Simulation summary

Hf<sub>3</sub>C<sub>2</sub>N (space group #164), (10-10) surface, film 5.6 angstroms in thickness
functional: r2SCAN+SOC
density of states within about 0.2 eV of the Fermi level: 0.559 states/eV per atom

YAsO (space group #44), (100) surface, film 7.8 angstroms in thickness
functional: HSE06
density of states within about 0.2 eV of the Fermi level: 0.131 states/eV per atom

rock salt NpTe
functional: PBEsol
density of states within about 0.2 eV of the Fermi level: 4.188 states/eV per atom
mean Fermi velocity: 0.852 10⁵ m/s
spin polarisation near the Fermi level: 89.87 %
largest spin moment on one atom: 3.890 μB

Ta<sub>2</sub>W<sub>3</sub>Mo<sub>2</sub>, (10-11)-cut slab, ~11 Å thick, indexed on the ordered crystal's axes
functional: PBEsol
density of states within about 0.2 eV of the Fermi level: 0.728 states/eV per atom

ordered Zr<sub>0.2</sub>Ti<sub>0.8</sub> (space group #87)
functional: HSEsol
density of states within about 0.2 eV of the Fermi level: 0.908 states/eV per atom

Sc<sub>3</sub>AuGa<sub>2</sub> (space group #123), (110) surface, film 4.8 angstroms in thickness
functional: HSE06
remark: doubtful
density of states within about 0.2 eV of the Fermi level: 0.548 states/eV per atom

SrRh<sub>2</sub>Sn<sub>2</sub> (space group #139)
functional: r2SCAN
density of states within about 0.2 eV of the Fermi level: 0.375 states/eV per atom

Ti<sub>3</sub>AuAl<sub>2</sub> (space group #65), (100) surface, film 7.8 angstroms in thickness
functional: SCAN+rVV10
density of states within about 0.2 eV of the Fermi level: 0.997 states/eV per atom